Simulation summary

Task: estimate the r²SCAN result for the (010) facet of BiZn₂VO₆ [P-1, No. 2] (terminated by ZnO over O).
Answer: computed E_gap at the surface 2.84 eV

Q: What does r²SCAN give for the (10-10) facet of Y₃CuSnS₇ [P6₃, No. 173] (terminated by half a layer of Cu over S)?
A: The computed E_gap at the surface is 1.60 eV.

Task: estimate the r2SCAN+U result for the (001) facet of Sr₂MnWO₆ [P2₁/c, No. 14] (terminated by half a layer of Sr over O).
Answer: computed E_gap at the surface 2.09 eV

Task: estimate the r2SCAN+rVV10 result for the (001) facet of Cu₂HgSiTe₂Se₂ [C2, No. 5] (terminated by half a layer of Hg over Te).
Answer: computed E_gap at the surface 0.23 eV

Task: estimate the r2SCAN+rVV10 result for the (001) facet of Bi₂OSe₂ [P4/nmm, No. 129] (terminated by Se over Bi).
Answer: computed E_gap at the surface 0.77 eV

Q: What does r²SCAN give for the (0001) facet of CaSn(BO₃)₂ [R-3, No. 148] (terminated by half a layer of Ca over BO₃)?
A: The computed E_gap at the surface is 3.73 eV.

Task: estimate the r2SCAN+rVV10 result for the (011) facet of CsSmZnTe₃ [Cmcm, No. 63] (terminated by Zn over 2 Te) (remark: 4f levels left out).
Answer: computed E_gap at the surface 1.64 eV

Q: What does r²SCAN give for the (001) facet of MgTiN₂ [I4₁/amd, No. 141] (terminated by N over MgTi)?
A: The computed E_gap at the surface is 0.12 eV.

Task: estimate the r2SCAN+rVV10 result for the (100) facet of sulvanite-type Cu₃VTe₄ (terminated by half a layer of Cu over 2 Te).
Answer: computed E_gap at the surface 0.57 eV

Q: What does r²SCAN give for the (100) facet of FeCr₂Se₄ [C2/m, No. 12] (terminated by half a layer of Fe over Se)?
A: The computed E_gap at the surface is 0.44 eV.

Task: estimate the r2SCAN+rVV10 result for the (10-11) facet of KGdS₂ [R-3m, No. 166] (terminated by half a layer of K over S).
Answer: computed E_gap at the surface 2.51 eV

Q: What does r2SCAN+rVV10 give for the (001) surface of Sb2S3 [P-1] (ending in S over S and Sb)?
A: The computed E_gap at the surface is 1.95 eV.

Task: estimate the r²SCAN result for the (001) facet of α-WO₃ [P4/ncc, No. 130] (terminated by half a layer of O over W, 4 O, W and 2 O).
Answer: computed E_gap at the surface 1.32 eV

Task: estimate the r2SCAN+rVV10 result for the (001) facet of Y₆OsI₁₀ [P-1, No. 2] (terminated by I over I and I).
Answer: computed E_gap at the surface 0.28 eV

Task: estimate the r2SCAN+U result for the (001) facet of MnGe₂F₆ [C2/c, No. 15] (terminated by F over GeF₂).
Answer: computed E_gap at the surface 4.14 eV

Q: What does r²SCAN give for the (100) facet of half-Heusler TaCoSn (terminated by half a layer of Co over TaSn)?
A: The computed E_gap at the surface is 0.00 eV.